crystal; space group; case; theory; remark; electron effective mass m* [m0]; experiment
R-Nb2O5; -; (100) in-plane biaxial strain of -1.5%; PBEsol; -; 0.52; Nb2O5 (α): electron mass = 4 m_e (oxygen-deficient, n-type, Seebeck effect)
C20H28Se4; P-1; on the lattice of C20H28S4; rVV10; doubtful: the cell isn't fully relaxed; 1.26; -
C6H4ClNO2; P-1; at 1.5 GPa; r2SCAN+rVV10; -; 1.30; -
C9H9ClN2O2; P-1; +2.4% biaxial strain in the (001) plane, other dimensions held; r2SCAN+D3(BJ)-ATM; doubtful; 2.94; -
Sr3As2O4Te2; R-3m; -; r2SCAN+D3(BJ); -; 0.48; -
C5H12Cl2N4OZn; P-1; at p = 6 GPa; r2SCAN+D3(BJ); -; 2.07; -
MgSc2O4; Cmce; constrained to the MgLu2O4 lattice; PBEsol; -; 1.17; -
tetragonal CHN; -; at p = 2 GPa; rev-vdW-DF2; -; 1.39; -
CsBe4As3; P4/mmm; uniaxially strained by +3% along [001]; PBEsol; -; 0.36; -
Rb2SeCl6; Fm-3m; -; SCAN; -; 0.54; -
N; P63/mmc; (0001) in-plane biaxial strain of +1%; GLLB-SC; doubtful: the differences between the cells may be largely numerical noise or rounding; 1.62; -
Mg2CdSe2Te; Cmc21; -; LAK; -; 0.20; -
C12H6N2O2S; P21/c; at p = 6 GPa; LDA; -; 2.99; -
ZnS; P3m1; -; r2SCAN; -; 0.20; ZnS (phase not stated): electron mass = 0.28 m_e (at Γ)
La3YSc2O9; P3m1; -; HSE06; -; 1.28; -
HgV2O6; Amm2; -; OFR2; -; 1.06; -